Relaxed structures from a DFT study of the aqueous cleavage of the Si-N bond of Si(OH)2F-NHSiH3 (a cluster model of silicon nitride) by HF2⁻ with NH4⁺; 3 further explicit waters, its parts already together

They can include metastable forms and fragments. Learned potentials proposed many of the starting structures.

The reactants' complex (3 F, 17 H, 2 N, 5 O and 2 Si atoms, singlet), relaxed in B3LYP-D4 in a continuum of water:
29
pbc="F F F"
O 0.788 -1.251 0.549
Si 0.639 -0.782 -0.989
O -0.68 0.113 -1.345
F 1.826 0.281 -1.313
N 0.782 -2.176 -1.944
Si 1.374 -3.75 -1.5
F 1.005 0.497 2.352
F -3.025 0.039 1.917
N 1.941 2.488 0.86
O -3.038 -0.816 -0.622
O -0.664 2.649 -0.31
O -1.279 1.613 2.138
H 0.882 -0.57 1.292
H -1.581 -0.266 -1.111
H 0.457 -2.094 -2.909
H 2.659 -3.639 -0.767
H 0.422 -4.489 -0.631
H 1.575 -4.521 -2.75
H -1.166 2.08 1.272
H 2.287 3.297 1.386
H 2.667 2.175 0.208
H 1.682 1.701 1.518
H 1.084 2.746 0.33
H -3.083 -0.56 0.331
H -3.068 -1.785 -0.628
H -1.153 3.313 -0.819
H -0.724 1.803 -0.818
H -2.212 0.759 2.018
H -0.398 1.145 2.288

The products' complex (3 F, 17 H, 2 N, 5 O and 2 Si atoms, singlet), relaxed in B3LYP-D4 in a continuum of water:
29
pbc="F F F"
O -0.946 -0.538 -1.262
Si 0.271 -1.605 -1.634
O 1.668 -1.767 -0.718
F 1.044 -0.48 -2.669
N -0.846 2.011 -2.352
Si -0.108 3.042 -1.155
F 0.063 -2.608 -2.92
F -0.464 -2.793 -0.639
N 0.928 0.77 2.217
O -1.632 0.136 1.265
O -1.133 -2.532 2.021
O 1.627 -1.933 2.046
H 1.468 1.345 1.562
H 2.392 -1.198 -1.016
H -0.287 1.827 -3.188
H 1.105 2.357 -0.647
H -1.089 3.218 -0.058
H 0.291 4.385 -1.657
H -1.785 2.281 -2.65
H -2.433 0.681 1.254
H 0.981 1.185 3.153
H -0.068 0.713 1.9
H 1.31 -0.211 2.229
H -1.451 -0.109 0.319
H -0.895 0.36 -1.699
H -1.441 -1.603 1.957
H -0.977 -2.764 1.083
H 0.702 -2.232 2.197
H 1.705 -1.939 1.063

An intermediate (3 F, 17 H, 2 N, 5 O and 2 Si atoms, singlet), relaxed in B3LYP-D4 in a continuum of water:
29
pbc="F F F"
O 0.681 0.149 1.447
Si 1.251 -1.121 0.513
O 2.646 -1.906 1.011
F 0.251 -2.249 1.389
N 0.416 -1.576 -0.963
Si -0.588 -2.987 -1.128
F 2.245 -0.003 -0.366
F -2.415 1.583 0.26
N 0.223 2.77 0.821
O -1.183 0.687 -1.556
O -1.861 0.105 2.511
O 1.166 2.043 -1.792
H -0.148 -0.036 1.944
H 2.469 -2.669 1.579
H 0.913 -1.319 -1.817
H -1.878 -2.826 -0.416
H -0.882 -3.131 -2.58
H 0.047 -4.251 -0.674
H -1.861 1.168 -0.563
H 0.588 3.472 1.472
H -0.804 2.814 0.787
H 0.598 2.927 -0.129
H 0.497 1.793 1.113
H -0.725 -0.156 -1.282
H -0.424 1.291 -1.764
H -2.332 -0.741 2.483
H -2.175 0.597 1.722
H 1.6 2.261 -2.63
H 1.688 1.312 -1.391

An intermediate (3 F, 17 H, 2 N, 5 O and 2 Si atoms, singlet), relaxed in B3LYP-D4 in a continuum of water:
29
pbc="F F F"
O 2.132 -0.667 0.696
Si 2.161 0.047 -0.819
O 1.955 1.661 -1.04
F 3.844 0.2 -0.798
N 0.227 -0.325 -0.894
Si -0.586 -0.329 -2.498
F 2.27 -0.92 -2.149
F -1.388 1.223 0.932
N 0.288 0.22 2.704
O -0.766 -2.728 0.456
O -2.813 -0.971 1.003
O -0.4 2.973 -0.715
H 3.008 -0.744 1.105
H 1.065 2.092 -0.987
H 0.068 -1.257 -0.461
H -2.023 -0.053 -2.274
H -0.406 -1.667 -3.093
H 0.012 0.725 -3.339
H -2.341 -0.099 0.936
H -0.287 0.31 -0.254
H -0.432 0.688 2.082
H 0.706 0.901 3.346
H -0.15 -0.53 3.249
H -1.532 -2.154 0.707
H 1.023 -0.177 2.084
H -0.3 -2.901 1.287
H -3.462 -0.967 0.283
H -0.993 3.069 -1.475
H -0.879 2.38 -0.075
